DFT results

bare W(110) versus hydroxylated monoclinic ZrO2(-111), with 4.5 bridging OH per nm², initial uptake of tetrakis(dimethylamido)hafnium after the inhibitor 3-hexyne (100 Pa; a full layer wherever it stays), p_precursor = 10 Pa by transition-state theory on r2SCAN+rVV10 (no better than guessing on published processes) (remark: this method missed its lab check on sticking probabilities; first steps on ideal surfaces, not a film's selectivity; this approach missed its lab check on selectivity; uptake on W(110) is rough; uptake on ZrO2 is rough) -> log10 of the ratio of the uptake rate on W(110) to that on ZrO2 at 150 °C -22.1, log10 of the ratio of the uptake rate on W(110) to that on ZrO2 at 250 °C -19.9, log10 of the ratio of the uptake rate on W(110) to that on ZrO2 at 350 °C -18.4